Relaxed structures from a DFT study of these cases, among others:
- the reaction HCl(g) → HCl(surface, split or whole) on Ge(110), with one H on each top Ge atom, after adsorbing 0.7 HCl per nm²
- the removal of one surface atom as GeCl(g) on Ge(110), with one H on each top Ge atom, after adsorbing 0.7 HCl per nm²
- the removal of one surface atom as GeH(g) on Ge(110), with one H on each top Ge atom
- the reaction HCl(g) → HCl(surface, split or whole) on Ge(110), with one H on each top Ge atom, after adsorbing 1.5 HCl per nm²
- the removal of one surface atom as GeH3(g) on Ge(110), with one H on each top Ge atom, after adsorbing 1.5 HCl per nm²
- the removal of one surface atom as GeCl2(g) on Ge(110), with one H on each top Ge atom, after adsorbing 1.5 HCl per nm²
- the reaction HCl(g) → HCl(surface, split or whole) on Ge(110), with one H on each top Ge atom, after adsorbing 2.2 HCl per nm²
- the removal of one surface atom as GeH3(g) on Ge(110), with one H on each top Ge atom, after adsorbing 2.2 HCl per nm²

They can include metastable forms and reference structures, such as a clean host or a free molecule. Learned potentials proposed many of the starting structures, and made any amorphous part.

The surface at one coverage (ClGe60H25), relaxed in r2SCAN+rVV10 with the first 24 atoms held:
86
Lattice="11.9997 0 0 0 11.3135 0 0 0 30" pbc="T T F"
H 2 0.518 2
H 6 0.518 2
H 10 0.518 2
H 0 3.724 2
H 4 3.724 2
H 8 3.724 2
H 2 6.175 2
H 6 6.175 2
H 10 6.175 2
H 0 9.381 2
H 4 9.381 2
H 8 9.381 2
Ge 2 1.414 3.253
Ge 6 1.414 3.253
Ge 10 1.414 3.253
Ge 0 2.828 3.253
Ge 4 2.828 3.253
Ge 8 2.828 3.253
Ge 2 7.071 3.253
Ge 6 7.071 3.253
Ge 10 7.071 3.253
Ge 0 8.485 3.253
Ge 4 8.485 3.253
Ge 8 8.485 3.253
Ge 10 0.001 5.235
Ge 8.004 4.245 5.232
Ge 11.996 4.245 5.232
Ge 4 4.252 5.223
Ge 1.997 5.655 5.24
Ge 6.003 5.655 5.239
Ge 10 5.656 5.231
Ge 4 9.91 5.213
Ge 8.002 9.899 5.233
Ge 11.998 9.899 5.233
Ge 1.995 11.312 5.228
Ge 6.005 11.312 5.228
Ge 1.991 1.428 7.207
Ge 6.01 1.428 7.207
Ge 10 1.409 7.233
Ge 4 2.826 7.2
Ge 8.008 2.838 7.228
Ge 11.993 2.838 7.228
Ge 2.002 7.074 7.233
Ge 5.998 7.074 7.233
Ge 10 7.062 7.226
Ge 4 8.483 7.178
Ge 8.003 8.478 7.218
Ge 11.997 8.477 7.218
Ge 4.001 9.952 9.104
Ge 1.987 0.002 9.18
Ge 6.015 0.003 9.18
Ge 0.008 4.26 9.221
Ge 4 4.255 9.179
Ge 7.994 4.26 9.22
Ge 2.013 5.675 9.245
Ge 5.988 5.675 9.244
Ge 10.001 5.67 9.234
Ge 0.009 9.884 9.21
Ge 7.992 9.884 9.21
Ge 10.001 11.289 9.22
H 4.001 9.029 10.331
Ge 4.001 2.741 11.086
Ge 1.973 1.405 11.169
Ge 6.029 1.405 11.169
Ge 10.001 1.42 11.176
Ge 8.009 2.812 11.182
Ge 11.993 2.812 11.182
Ge 10.001 7.132 11.189
Ge 0.044 8.477 11.198
Ge 7.957 8.477 11.197
Ge 1.908 6.896 11.363
Ge 6.093 6.896 11.362
H 1.356 5.829 12.328
H 6.646 5.829 12.328
H 2.014 0.514 12.423
H 5.988 0.513 12.423
H 10.001 0.542 12.442
H 10 6.231 12.439
Ge 4.001 7.616 12.419
H 0.013 9.4 12.432
H 7.988 9.399 12.431
H 8.011 3.671 12.458
H 11.99 3.67 12.458
H 4 9.136 12.615
Cl 4 4.011 12.892
H 4.001 6.983 13.815

The surface at one coverage (Cl2Ge60H26), relaxed in r2SCAN+rVV10 with the first 24 atoms held:
88
Lattice="11.9997 0 0 0 11.3135 0 0 0 30" pbc="T T F"
H 2 0.518 2
H 6 0.518 2
H 10 0.518 2
H 0 3.724 2
H 4 3.724 2
H 8 3.724 2
H 2 6.175 2
H 6 6.175 2
H 10 6.175 2
H 0 9.381 2
H 4 9.381 2
H 8 9.381 2
Ge 2 1.414 3.253
Ge 6 1.414 3.253
Ge 10 1.414 3.253
Ge 0 2.828 3.253
Ge 4 2.828 3.253
Ge 8 2.828 3.253
Ge 2 7.071 3.253
Ge 6 7.071 3.253
Ge 10 7.071 3.253
Ge 0 8.485 3.253
Ge 4 8.485 3.253
Ge 8 8.485 3.253
Ge 7.998 4.244 5.236
Ge 4.004 4.251 5.231
Ge 11.994 4.253 5.227
Ge 2 5.657 5.24
Ge 6.001 5.663 5.25
Ge 9.995 5.657 5.226
Ge 0.002 9.9 5.232
Ge 4.003 9.891 5.239
Ge 7.999 9.895 5.237
Ge 2.005 11.31 5.229
Ge 6 11.309 5.229
Ge 9.999 11.308 5.232
Ge 1.989 1.449 7.191
Ge 6.001 1.424 7.21
Ge 10.002 1.405 7.224
Ge 4.004 2.845 7.225
Ge 8.006 2.826 7.227
Ge 11.987 2.838 7.211
Ge 2 7.066 7.242
Ge 10.001 7.064 7.221
Ge 0.002 8.477 7.22
Ge 4.001 8.473 7.236
Ge 7.999 8.48 7.233
Ge 6.006 7.059 7.27
Ge 1.973 0.051 9.168
Ge 0.018 4.215 9.226
Ge 8.011 4.217 9.238
Ge 4.008 4.25 9.232
Ge 10.019 5.623 9.203
Ge 2.002 5.652 9.241
Ge 0.017 9.899 9.201
Ge 7.994 9.901 9.219
Ge 3.953 9.976 9.151
Ge 5.99 11.308 9.188
Ge 10.005 11.294 9.212
Ge 6.024 5.644 9.286
H 3.863 9.167 10.451
Ge 5.991 1.46 11.13
Ge 10.025 7.155 11.094
Ge 1.992 1.403 11.183
Ge 10.022 1.378 11.196
Ge 0 2.786 11.207
Ge 3.968 2.81 11.196
Ge 8.042 2.771 11.209
H 4.94 7.964 11.239
Ge 0.043 8.491 11.192
Ge 8.025 8.489 11.201
Ge 6.126 7.003 11.319
Ge 1.802 6.846 11.354
H 3.111 7.447 11.849
H 2.012 0.471 12.405
H 10.025 0.479 12.444
H 1.34 5.812 12.387
H 8.041 3.629 12.475
H 3.978 3.684 12.462
H 11.998 3.658 12.469
H 8.124 9.346 12.468
H 11.978 9.367 12.453
Cl 5.909 0.129 12.887
Cl 9.963 5.917 12.928
Ge 5.914 6.005 13.516
H 6.492 4.604 13.623
H 4.426 5.959 13.858
H 6.625 6.932 14.497

The surface at one coverage (Cl3Ge60H27), relaxed in r2SCAN+rVV10 with the first 24 atoms held:
90
Lattice="11.9997 0 0 0 11.3135 0 0 0 30" pbc="T T F"
H 2 0.518 2
H 6 0.518 2
H 10 0.518 2
H 0 3.724 2
H 4 3.724 2
H 8 3.724 2
H 2 6.175 2
H 6 6.175 2
H 10 6.175 2
H 0 9.381 2
H 4 9.381 2
H 8 9.381 2
Ge 2 1.414 3.253
Ge 6 1.414 3.253
Ge 10 1.414 3.253
Ge 0 2.828 3.253
Ge 4 2.828 3.253
Ge 8 2.828 3.253
Ge 2 7.071 3.253
Ge 6 7.071 3.253
Ge 10 7.071 3.253
Ge 0 8.485 3.253
Ge 4 8.485 3.253
Ge 8 8.485 3.253
Ge 2.003 -0.001 5.23
Ge 5.996 0.002 5.24
Ge 0.002 4.238 5.246
Ge 3.995 4.245 5.233
Ge 7.997 4.244 5.232
Ge 10.003 5.649 5.224
Ge 1.996 5.658 5.239
Ge 5.996 5.653 5.23
Ge 0.006 9.9 5.236
Ge 3.999 9.898 5.237
Ge 7.999 9.909 5.221
Ge 10.005 11.309 5.224
Ge 2.004 1.412 7.223
Ge 5.995 1.418 7.236
Ge 9.998 1.412 7.205
Ge 0 2.818 7.246
Ge 3.998 2.834 7.227
Ge 7.999 2.822 7.218
Ge 1.999 7.062 7.242
Ge 5.995 7.074 7.215
Ge 10.011 7.084 7.196
Ge 0.009 8.496 7.239
Ge 3.993 8.483 7.231
Ge 7.998 8.477 7.196
Ge 5.99 -0.001 9.228
Ge 4.014 4.247 9.221
Ge 8.007 4.269 9.177
Ge 1.994 5.648 9.244
Ge 10.008 5.645 9.162
Ge 6.008 5.663 9.203
Ge 4.002 9.892 9.227
Ge 7.985 9.905 9.17
Ge 11.992 9.911 9.243
Ge 2.001 11.31 9.219
Ge 9.983 11.295 9.17
Ge 11.989 4.222 9.254
H 9.928 0.901 10.401
H 8.046 3.408 10.449
Ge 2.031 1.522 11.122
Ge 10.029 7.109 11.102
Ge 7.985 8.433 11.113
Ge 4.086 2.816 11.191
Ge 2.013 7.093 11.215
Ge 5.979 7.061 11.198
Ge 0.024 8.488 11.228
Ge 4.008 8.475 11.209
Ge 5.881 1.202 11.334
Ge 0.185 3.077 11.414
H 7.225 1.802 11.733
H 0.869 4.17 12.26
H 5.445 0.194 12.398
H 4.019 3.704 12.447
H 6.025 6.168 12.448
H 9.119 2.555 12.504
H 2.026 6.228 12.485
H 4.038 9.342 12.471
H 11.941 9.345 12.495
H 10.588 0.563 12.694
Cl 2.04 0.243 12.925
Ge 10.522 2.079 12.865
Cl 9.963 5.792 12.865
Cl 8.075 9.745 12.872
Ge 11.166 2.698 15.101
H 0.682 2.607 15.215
H 10.72 4.12 15.406
H 10.529 1.738 16.1

The surface at one coverage (Cl4Ge60H28), relaxed in r2SCAN+rVV10 with the first 24 atoms held:
92
Lattice="11.9997 0 0 0 11.3135 0 0 0 30" pbc="T T F"
H 2 0.518 2
H 6 0.518 2
H 10 0.518 2
H 0 3.724 2
H 4 3.724 2
H 8 3.724 2
H 2 6.175 2
H 6 6.175 2
H 10 6.175 2
H 0 9.381 2
H 4 9.381 2
H 8 9.381 2
Ge 2 1.414 3.253
Ge 6 1.414 3.253
Ge 10 1.414 3.253
Ge 0 2.828 3.253
Ge 4 2.828 3.253
Ge 8 2.828 3.253
Ge 2 7.071 3.253
Ge 6 7.071 3.253
Ge 10 7.071 3.253
Ge 0 8.485 3.253
Ge 4 8.485 3.253
Ge 8 8.485 3.253
Ge 6 0.001 5.235
Ge 4.003 4.248 5.226
Ge 8.001 4.24 5.239
Ge 11.998 4.243 5.239
Ge 2.003 5.65 5.228
Ge 6.003 5.66 5.235
Ge 9.996 5.656 5.232
Ge 4 9.906 5.224
Ge 7.999 9.898 5.243
Ge 11.998 9.897 5.238
Ge 2 11.308 5.228
Ge 9.997 11.31 5.228
Ge 2.007 1.409 7.215
Ge 5.994 1.428 7.219
Ge 9.998 1.405 7.217
Ge 0.006 2.803 7.217
Ge 3.993 2.839 7.218
Ge 7.999 2.828 7.237
Ge 2.012 7.064 7.214
Ge 5.992 7.089 7.22
Ge 9.998 7.066 7.226
Ge 0.012 8.455 7.215
Ge 3.995 8.503 7.22
Ge 7.999 8.489 7.251
Ge 1.971 0.005 9.211
Ge 6.001 0.038 9.224
Ge 0 4.199 9.207
Ge 7.981 4.249 9.225
Ge 3.982 4.271 9.206
Ge 10.014 5.592 9.164
Ge 1.964 5.66 9.209
Ge 5.998 5.662 9.195
Ge 0.017 9.845 9.205
Ge 3.996 9.938 9.208
Ge 7.994 9.943 9.233
Ge 10.051 11.253 9.161
H 10.162 0.8 10.422
H 10.096 6.444 10.439
Ge 3.971 2.754 11.114
Ge 3.966 8.399 11.098
Ge 1.959 1.412 11.206
Ge 6.005 1.465 11.205
H 9.097 1.999 11.156
Ge 1.95 7.068 11.203
Ge 5.965 7.062 11.186
Ge 7.83 8.584 11.244
Ge 7.907 2.945 11.27
Ge 0.204 3.059 11.344
H 9.09 7.735 11.392
Ge 0.206 8.721 11.352
H 10.899 2.469 11.866
H 10.903 8.132 11.874
H 0.667 4.129 12.34
H 0.685 9.785 12.343
H 2.017 0.559 12.475
H 5.964 0.588 12.463
H 2.027 6.216 12.472
H 5.956 6.216 12.462
H 8.95 5.564 12.836
Cl 3.972 3.997 12.935
Cl 4.028 9.628 12.933
Cl 9.566 11.197 13.24
Ge 8.279 4.262 13.266
Ge 7.952 9.739 13.373
H 6.987 4.571 14.002
H 6.805 10.459 14.066
H 9.232 3.476 14.158
Cl 8.635 8.224 14.759

The surface at one coverage (Cl6Ge60H30), relaxed in r2SCAN+rVV10 with the first 24 atoms held:
96
Lattice="11.9997 0 0 0 11.3135 0 0 0 30" pbc="T T F"
H 2 0.518 2
H 6 0.518 2
H 10 0.518 2
H 0 3.724 2
H 4 3.724 2
H 8 3.724 2
H 2 6.175 2
H 6 6.175 2
H 10 6.175 2
H 0 9.381 2
H 4 9.381 2
H 8 9.381 2
Ge 2 1.414 3.253
Ge 6 1.414 3.253
Ge 10 1.414 3.253
Ge 0 2.828 3.253
Ge 4 2.828 3.253
Ge 8 2.828 3.253
Ge 2 7.071 3.253
Ge 6 7.071 3.253
Ge 10 7.071 3.253
Ge 0 8.485 3.253
Ge 4 8.485 3.253
Ge 8 8.485 3.253
Ge 1.997 -0.001 5.233
Ge 10.009 -0.001 5.227
Ge 0.001 4.239 5.243
Ge 3.998 4.246 5.227
Ge 8.002 4.253 5.217
Ge 1.997 5.656 5.234
Ge 5.995 5.653 5.231
Ge 10.009 5.656 5.228
Ge 0.002 9.896 5.242
Ge 3.998 9.902 5.227
Ge 8.002 9.91 5.217
Ge 5.995 11.309 5.231
Ge 2.005 1.421 7.221
Ge 5.997 1.418 7.215
Ge 10.002 1.416 7.212
Ge 3.997 2.834 7.213
Ge 7.995 2.812 7.173
Ge 2.005 7.077 7.222
Ge 5.997 7.075 7.215
Ge 10.002 7.072 7.212
Ge 3.997 8.49 7.213
Ge 7.996 8.469 7.173
Ge 0.005 2.834 7.253
Ge 0.005 8.491 7.253
Ge 7.989 4.217 9.137
Ge 7.99 9.873 9.136
Ge 2.025 0.037 9.229
Ge 0.018 4.296 9.236
Ge 4.023 4.255 9.197
Ge 9.966 5.612 9.159
Ge 2.025 5.694 9.23
Ge 6.027 5.653 9.198
Ge 4.023 9.911 9.197
Ge 0.018 9.953 9.235
Ge 6.027 11.309 9.197
Ge 9.965 11.269 9.159
H 9.86 0.832 10.413
H 7.979 3.308 10.374
H 9.861 6.487 10.413
H 7.98 8.964 10.373
Ge 2.043 1.489 11.199
Ge 4.054 2.845 11.178
Ge 2.042 7.146 11.2
Ge 4.054 8.502 11.179
Ge 5.779 1.148 11.327
Ge 0.103 2.945 11.259
Ge 5.779 6.805 11.328
Ge 0.103 8.603 11.258
H 10.82 2.116 11.367
H 10.82 7.774 11.366
H 8.902 2.275 12.121
H 8.904 7.93 12.118
H 5.078 0.08 12.193
H 5.078 5.737 12.193
H 4.086 3.717 12.435
H 4.086 9.374 12.435
H 2.057 0.595 12.451
H 2.055 6.252 12.453
Ge 7.733 1.504 12.701
Ge 7.734 7.161 12.7
Cl 8.498 5.113 12.92
Cl 8.497 10.769 12.918
Ge 0.047 4.09 13.407
Ge 0.044 9.75 13.406
H 11.585 5.535 13.575
H 11.584 11.194 13.573
H 7.391 1.943 14.119
H 7.394 7.604 14.118
Cl 1.981 3.956 14.367
Cl 1.977 9.616 14.367
Cl 10.768 2.842 14.634
Cl 10.763 8.504 14.633
